Compound & Case & Functional & Remark & Result \\
\hline
(2,4-dimethylpentadienyl)(ethylcyclopentadienyl)ruthenium adsorbed on bare β-Mo2N(001) & coverage 0.69 per nm², intact & r²SCAN+rVV10 & partly dissociated, with a bond stretched by over 18%; the surface is metastable, as it has a lower form & shortest bond from adsorbate Ru to surface Mo 2.78 angstrom; shortest bond from adsorbate C to surface Mo 2.25 angstrom; shortest bond from adsorbate H to surface Mo 2.05 angstrom; shortest bond from adsorbate Ru to surface N 2.02 angstrom; largest change in Ru-C bond length on adsorption 1.310 angstrom; largest change in C-H bond length on adsorption 0.059 angstrom \\
Cp2Ru on a clean Mo(110) surface & intact molecule, surface coverage 0.89 nm^-2 & rev-vdW-DF2 & partly dissociated, with a bond stretched by over 18% & shortest bond from adsorbate Ru to surface Mo 2.44 angstrom \\